[r2SCAN] TiO2 (P3121), N substituting for O, 1 in 18: net spin moment of the cell = 1 μB, largest spin moment on one atom = 0.610 μB
[PBE] AlCoCuMn(1 1 0) slab (P4mm, no. 99), 8.3 Å film (remark: not the ground state): mean distance to the nearest neighbour = 2.474 Å, distance between the film's outermost nuclei = 6.496 Å, shortest distance between two atoms = 2.400 Å